HSE06 on r²SCAN geometries predicts that an O atom (bonded to 1 In, 1 Ga and 1 Zn at 1.87 to 2.04 Å) in melt-quenched amorphous InGaZnO₄ (quench rate 3 K/ps) (sample 2, generated by quenching, no defect introduced) (remark: such values missed their lab check; a learned potential made the glass) has a ¹⁷O QCC (C_Q) of 5.96 MHz.